With PET-MAD-S 1.6 (machine-learned potential), we obtain for CdZn5Se2Te4 (space group P3m1) a volume per atom of 27.6 Å3/atom.